First-principles data

Calculations on YGe4 in #65 with DFT-r2SCAN yield a bandwidth of hyperbolic dispersion of 0.00 eV, a chroma of 2, a L* of 87, an a* (+ red, − green) of 1, a b* value of 2 and a lowest plasma energy ħω_p over all polarisations of 2.99 eV.

Calculations on Hg2In3 in #166 with DFT-r2SCAN yield a bandwidth of hyperbolic dispersion of 0.00 eV, a chroma of 4, a L* of 89, an a* (+ red, − green) of 1, a b* value of -4 and a lowest plasma energy ħω_p over all polarisations of 8.81 eV.

With r²SCAN+rVV10, we obtain for InSn4Sb7 in P-3m1 a bandwidth of hyperbolic dispersion of 0.00 eV, a chroma of 0.0, a L* of 94, an a* (+ red, − green) of 0.00, a b* value of 0.0 and a lowest plasma energy ħω_p over all polarisations of 4.63 eV.

With DFT-r2SCAN, we obtain for AuInAl in #166 a bandwidth of hyperbolic dispersion of 0.00 eV, a chroma of 17, a L* of 74, an a* (+ red, − green) of 5, a b* value of -16 and a lowest plasma energy ħω_p over all polarisations of 7.45 eV.

With r²SCAN+rVV10, we obtain for In2Sn3Bi2 in #58 a bandwidth of hyperbolic dispersion of 0.00 eV, a chroma of 1, a L* of 93, an a* (+ red, − green) of 0.00, a b* value of 1 and a lowest plasma energy ħω_p over all polarisations of 4.08 eV.

Calculations on WAl2C2O in #160 with DFT-r2SCAN yield a bandwidth of hyperbolic dispersion of 0.00 eV, a chroma of 3, a L* of 65, an a* (+ red, − green) of -2, a b* value of 2 and a lowest plasma energy ħω_p over all polarisations of 1.61 eV.

With DFT-r2SCAN, we obtain for Mg3Sn in Pm-3m a bandwidth of hyperbolic dispersion of 0.00 eV, a chroma of 5, a L* of 90, an a* (+ red, − green) of -5, a b* value of 1 and a lowest plasma energy ħω_p over all polarisations of 6.91 eV.

With DFT-r2SCAN, we obtain for Ba4InO in #63 a bandwidth of hyperbolic dispersion of 0.00 eV, a chroma of 7, a L* of 71, an a* (+ red, − green) of 1, a b* value of 6 and a flat-surface absorptance averaged over the solar spectrum of 53 %.